When a Ca_Zr center in monoclinic ZrO₂ (charge -1, spin 1/2, about C1 symmetry, nucleus: Zr with 7 O at 2.05 to 2.24 Å, 2.22 Å from the atom with the most spin) is calculated with r2SCAN on HSE06 geometries (remark: this charge is never the stable one; the isotropic part lacks core polarization; in a test radical the isotropic part was over 25% off the all-electron value), the Zr-91 spin-dipolar hyperfine constant A_dip (A∥ = A_iso + 2A_dip) is 0.51 MHz.